DFT results

amorphous Al2O3 with 7.2 OH per nm², reaction OH* + iPrOH → OiPr* + H2O (iPrOH = isopropanol), 1.11 nm² cell, gas at 10 Pa
functional: transition-state theory on HSE06-D3(BJ)//r2SCAN+rVV10
remark: r2SCAN+rVV10 missed its lab check on sticking probabilities; one patch of a glass that a learned potential made; the slab has a lower form
Arrhenius activation energy of the reaction from the adsorbed state at 250 °C: 0.91 eV
log10[k(250 °C)/s⁻¹] for the adsorbed precursor state reacting: 3.5
log10 of the rate constant of the reverse reaction in s⁻¹ at 250 °C: 7.5
lg of the reactive collision probability at the surface at 250 °C: -3.5

amorphous Si3N4 with 4.3 NH2 and 4.3 NH per nm², reaction N-H* + HfCl4 → N-HfCl3* + HCl at a full inhibitor layer of acetylacetone (enol) (bound by Hacac + NH2* → C5H7O2* + NH3; 3.4 per nm²), less one molecule per cell,, 1.16 nm² cell, gas at 10 Pa
functional: transition-state theory on optB88-vdW//r2SCAN+rVV10
remark: not checked against measurements; from a constrained structure, not a true saddle; its edge-sharing tetrahedra may be unusually reactive; one patch of a glass that a learned potential made; the slab has a lower form; with estimated vibrations
Arrhenius activation energy of the reaction from the adsorbed state at 250 °C: 1.32 eV
log10[k(250 °C)/s⁻¹] for the adsorbed precursor state reacting: 0.4
lg of the reactive collision probability at the surface at 250 °C: -7.4

a-Ta₂O₅ slab with 4.7 surface OH per nm², reaction C5H7O2* + H2 → Hacac + H* at a full inhibitor layer of acetylacetone (enol) (bound by Hacac + OH* → C5H7O2* + H2O; 3.1 per nm²), A = 1.27 nm², P = 10 Pa
functional: transition-state theory on optB88-vdW//r2SCAN+rVV10
remark: r2SCAN+rVV10 missed its lab check on layers' densities and losses; one patch of a glass that a learned potential made; the slab has a lower form
Arrhenius activation energy of the reaction from the adsorbed state at 250 °C: 1.26 eV
log10[k(250 °C)/s⁻¹] for the adsorbed precursor state reacting: -1.8
Arrhenius activation energy of the gaseous product's desorption step, 250 °C: 1.10 eV
decadic logarithm of the rate constant for release of the gaseous product from the surface in s⁻¹ at 250 °C: 8.5
lg of the reactive collision probability at the surface at 250 °C: -18.8

clean W(110), reaction HfCpCl3 → Hf(C5H5)Cl2* + Cl* (HfCpCl3 = trichloro(cyclopentadienyl)hafnium) at a full inhibitor layer of acetic acid (bound by AcOH → C2H3O2* + ½ H2; 7.4 per nm²), A = 1.48 nm², P = 10 Pa
functional: transition-state theory on rev-vdW-DF2//r2SCAN+rVV10
remark: not checked against measurements; the inhibitors move aside, over an unknown barrier; with estimated vibrations
Arrhenius activation energy of the reaction from the adsorbed state at 250 °C: 2.72 eV
log10[k(250 °C)/s⁻¹] for the adsorbed precursor state reacting: -14.0
log10 of the rate constant of the reverse reaction in s⁻¹ at 250 °C: 4.1
log10 of the forward turnover frequency in s⁻¹ at 250 °C, neglecting the reverse reaction: -23.8

bare C54-phase TiSi₂(001), reaction HfCl4 → HfCl3* + Cl* at a full inhibitor layer of acetylacetone (enol) (bound by Hacac → C5H7O2* + H*; 2.6 per nm²), less one molecule per cell,, A = 1.57 nm², P = 10 Pa
functional: transition-state theory on rev-vdW-DF2//r2SCAN+rVV10
remark: not checked against measurements; from a constrained structure, not a true saddle; the slab has a lower form; with estimated vibrations
Arrhenius activation energy of the reaction from the adsorbed state at 250 °C: 0.40 eV
log10[k(250 °C)/s⁻¹] for the adsorbed precursor state reacting: 9.2
log10 of the rate constant of the reverse reaction in s⁻¹ at 250 °C: 11.5
log10 of the forward turnover frequency in s⁻¹ at 250 °C, neglecting the reverse reaction: 4.1

methylated amorphous SiO2 (a model of SiOCH), with 2.8 Si-CH3 and 1.4 OH per nm², reaction O-H* + WF6 → O-WF5* + HF, 1.45 nm² cell, gas at 10 Pa
functional: transition-state theory on rev-vdW-DF2//r2SCAN+rVV10
remark: this method missed its lab check on sticking probabilities; one patch of a glass that a learned potential made; the slab may have a lower form
Arrhenius activation energy of the reaction from the adsorbed state at 250 °C: 0.83 eV
log10[k(250 °C)/s⁻¹] for the adsorbed precursor state reacting: 3.2
log10 of the rate constant of the reverse reaction in s⁻¹ at 250 °C: 3.9
lg of the reactive collision probability at the surface at 250 °C: -9.8

clean Co(0001), reaction CoCp2 → C10H9Co* + H* (by C-H scission; CoCp2 = bis(cyclopentadienyl)cobalt) at a full inhibitor layer of (dimethylamino)trimethylsilane (bound by SiMe3(NMe2) → SiC5H14N* + ½ H2; 2.0 per nm²), A = 1.47 nm², P = 10 Pa
functional: transition-state theory on r2SCAN+rVV10
remark: not checked against measurements; the inhibitors move aside, over an unknown barrier; with estimated vibrations
Arrhenius activation energy of the reaction from the adsorbed state at 250 °C: 0.54 eV
log10 A (s⁻¹), reaction from the adsorbed state, 250 °C: 11.2
log10[k(250 °C)/s⁻¹] for the adsorbed precursor state reacting: 6.0
lg of the reactive collision probability at the surface at 250 °C: -4.7

clean Cu(111), reaction Ru(tmm)(CO)3 → Ru(CO)3* + tmm* (Ru(tmm)(CO)3 = tricarbonyl(trimethylenemethane)ruthenium) at a full inhibitor layer of benzenethiol (bound by PhSH → C6H5S* + ½ H2; 5.4 per nm²), less one molecule per cell,, A = 1.48 nm², P = 10 Pa
functional: transition-state theory on optB88-vdW//r2SCAN+rVV10
remark: not checked against measurements; a lower path may exist; from a constrained structure, not a true saddle; includes a rearrangement of the surface; the inhibitors move aside, over an unknown barrier; the top may be a constrained point on the way into the layer; with estimated vibrations
Arrhenius activation energy of the reaction from the adsorbed state at 250 °C: 4.38 eV
log10[k(250 °C)/s⁻¹] for the adsorbed precursor state reacting: -29.2
lg of the reactive collision probability at the surface at 250 °C: -42.5

a-Si₂N₂O with NH₂, OH and NH surface densities of 1.7, 3.4 and 3.4 nm⁻², reaction O-H* + Si3H8 → O-SiH(SiH3)2* + H2, A = 1.18 nm², P = 10 Pa
functional: transition-state theory on rev-vdW-DF2//r2SCAN+rVV10
remark: this method missed its lab check on sticking probabilities; its edge-sharing tetrahedra may be unusually reactive; one patch of a glass that a learned potential made; the slab has a lower form
Arrhenius activation energy of the reaction from the adsorbed state at 250 °C: 1.27 eV
log10[k(250 °C)/s⁻¹] for the adsorbed precursor state reacting: 0.2
log10 of the rate constant of the reverse reaction in s⁻¹ at 250 °C: -5.4
lg of the reactive collision probability at the surface at 250 °C: -13.1

amorphous TiO2 with 4.1 OH per nm², reaction O-H* + HfCl4 → O-HfCl3* + HCl at a full inhibitor layer of ethanol (bound by EtOH + OH* → C2H5O* + H2O; 4.1 per nm²), less one molecule per cell,, 1.46 nm² cell, gas at 10 Pa
functional: transition-state theory on ωB97M-V//r2SCAN+rVV10
remark: not checked against measurements; from a constrained structure, not a true saddle; one patch of a glass that a learned potential made; the products lie above the transition state; with estimated vibrations
Arrhenius activation energy of the reaction from the adsorbed state at 250 °C: 1.00 eV
log10[k(250 °C)/s⁻¹] for the adsorbed precursor state reacting: 3.5
lg of the reactive collision probability at the surface at 250 °C: 0.0

OH/H₂O-terminated GaN(0001), with OH on 3/4 and H₂O on 1/4 of the topmost Ga atoms, reaction OH* + BuSH → SBu* + H2O (BuSH = butanethiol), A = 1.05 nm², P = 10 Pa
functional: transition-state theory on rev-vdW-DF2//r2SCAN+rVV10
remark: this method missed its lab check on sticking probabilities; a lower path may exist; other bonds change too; the polar slab has an unscreened field; the slab has a lower form
Arrhenius activation energy of the reaction from the adsorbed state at 250 °C: 1.05 eV
log10[k(250 °C)/s⁻¹] for the adsorbed precursor state reacting: 0.4
log10 of the rate constant of the reverse reaction in s⁻¹ at 250 °C: 2.0
lg of the reactive collision probability at the surface at 250 °C: -12.4

clean TiN(100), reaction Ru(EtCp)2 → C14H17Ru* + H* (by C-H scission, on the surface's metal atoms; Ru(EtCp)2 = bis(ethylcyclopentadienyl)ruthenium) at a full inhibitor layer of aniline (bound by aniline → C6H6N* + ½ H2; 4.5 per nm²), A = 1.78 nm², P = 10 Pa
functional: transition-state theory on r2SCAN+rVV10
remark: not checked against measurements; from a constrained structure, not a true saddle; with estimated vibrations
Arrhenius activation energy of the reaction from the adsorbed state at 250 °C: 2.83 eV
log10 A (s⁻¹), reaction from the adsorbed state, 250 °C: 13.5
log10[k(250 °C)/s⁻¹] for the adsorbed precursor state reacting: -13.8
lg of the reactive collision probability at the surface at 250 °C: -27.4

a-HfO₂ slab with 6.7 surface OH per nm², reaction Hf(NMe2)4 → HfC8H24N4(H)* (in which the surface's O-H bond parts, with what it took from the surface in brackets; Hf(NMe2)4 = tetrakis(dimethylamido)hafnium) at a full inhibitor layer of aniline (bound by aniline + OH* → C6H6N* + H2O; 4.2 per nm²), less one molecule per cell,, A = 1.19 nm², P = 10 Pa
functional: transition-state theory on rev-vdW-DF2//r2SCAN+rVV10
remark: not checked against measurements; from a constrained structure, not a true saddle; one patch of a glass that a learned potential made; with estimated vibrations
Arrhenius activation energy of the reaction from the adsorbed state at 250 °C: 0.12 eV
log10[k(250 °C)/s⁻¹] for the adsorbed precursor state reacting: 8.8
log10 of the rate constant of the reverse reaction in s⁻¹ at 250 °C: 12.3
log10 of the forward turnover frequency in s⁻¹ at 250 °C, neglecting the reverse reaction: -0.2

clean Ru(0001), reaction TaCl5 → TaCl4* + Cl* at a full inhibitor layer of aniline (bound by aniline → C6H6N* + ½ H2; 1.9 per nm²), A = 1.57 nm², P = 10 Pa
functional: transition-state theory on rev-vdW-DF2//r2SCAN+rVV10
remark: not checked against measurements; a higher saddle may lie on the way; the inhibitors move aside, over an unknown barrier; with estimated vibrations
Arrhenius activation energy of the reaction from the adsorbed state at 400 °C: 0.19 eV
log10[k(400 °C)/s⁻¹] for the adsorbed precursor state reacting: 11.8
log10 of the rate constant of the reverse reaction in s⁻¹ at 400 °C: 9.8
log10 of the forward turnover frequency in s⁻¹ at 400 °C, neglecting the reverse reaction: 4.0

Cu native-oxide surrogate, Cu₂O(100) with 5.6 bridging OH per square nanometer, reaction O-H* + RuCpEt(CO)2 → O-RuEt(CO)2* + CpH (RuCpEt(CO)2 = dicarbonyl(cyclopentadienyl)(ethyl)ruthenium), A = 1.43 nm², P = 10 Pa
functional: transition-state theory on HSE06-D3(BJ)//r2SCAN+rVV10
remark: r2SCAN+rVV10 missed its lab check on sticking probabilities; a higher saddle may lie on the way
Arrhenius activation energy of the reaction from the adsorbed state at 250 °C: 1.57 eV
log10[k(250 °C)/s⁻¹] for the adsorbed precursor state reacting: -3.2
log10 of the rate constant of the reverse reaction in s⁻¹ at 250 °C: 11.5
lg of the reactive collision probability at the surface at 250 °C: -13.1

clean Mo(110), reaction Ru(EtCp)2 → C14H17Ru* + H* (by C-H scission; Ru(EtCp)2 = bis(ethylcyclopentadienyl)ruthenium) at a full inhibitor layer of butanethiol (bound by BuSH → C4H9S* + ½ H2; 5.9 per nm²), less one molecule per cell,, A = 1.54 nm², P = 10 Pa
functional: transition-state theory on r2SCAN+rVV10
remark: not checked against measurements; an unconfirmed saddle; the inhibitors move aside, over an unknown barrier; with estimated vibrations
Arrhenius activation energy of the reaction from the adsorbed state at 250 °C: 1.49 eV
log10 A (s⁻¹), reaction from the adsorbed state, 250 °C: 12.9
log10[k(250 °C)/s⁻¹] for the adsorbed precursor state reacting: -1.4
log10 of the rate constant of the reverse reaction in s⁻¹ at 250 °C: 4.7
lg of the reactive collision probability at the surface at 250 °C: -14.1